First-principles data

According to LDA, C18H24N2O4 [P-1] (P = 1 GPa) (remark: doubtful) has a hole mass (harmonic mean over directions) of 1.495 m_e.

At the r²SCAN+D3(BJ)-ATM level, C20Br14N4 [P-1] (P = 3 GPa) (remark: doubtful) shows a hole mass (harmonic mean over directions) of 1.778 m_e.

At the PBEsol level, Ga2STe2 [Imm2] ((100) plane strained biaxially by +0.75%) shows a hole mass (harmonic mean over directions) of 0.352 m_e, an energy relative to the unstrained cell of 0.526 meV/atom and a mean in-plane stress, positive in tension of 0.528 GPa.

According to r2SCAN, tricalcium dinitride [P6_3/mmc] has a hole mass (harmonic mean over directions) of 1.693 m_e and a median energy of the optical transitions of 4.744 eV.

According to rVV10, C3H9ClSi [P2_1/m] ((100) plane strained biaxially by +2%) (remark: doubtful) has a hole mass (harmonic mean over directions) of 2.041 m_e.

At the r2SCAN level, BaCaZnSe3 [Cm] shows a hole mass (harmonic mean over directions) of 0.593 m_e and an energy relative to the Cmcm order of 90.86 meV/atom.

At the r2SCAN level, CsSiS3 [P-1] (remark: doubtful) shows a hole mass (harmonic mean over directions) of 1.557 m_e.

According to r²SCAN+rVV10, Na6AsPS8 [Pm] (uniaxial strain ∥ [001]: +2%) (remark: doubtful) has a hole mass (harmonic mean over directions) of 4.697 m_e.

According to mBJ, Sr3HfTiMnO9 [P3m1] has a hole mass (harmonic mean over directions) of 1.379 m_e and a largest spin moment on one atom of 2.528 μB.

According to HSE06+D3, C12H10Cl2HgN2O4 [P-1] (remark: doubtful) has a hole mass (harmonic mean over directions) of 2.610 m_e.

According to SCAN, LiSeAsS [Cm] ((100) plane strained biaxially by +0.5%) (remark: doubtful) has a hole mass (harmonic mean over directions) of 0.325 m_e.

At the TASK level, C2H6Zn [P2_1/c] (remark: doubtful) shows a hole mass (harmonic mean over directions) of 2.987 m_e.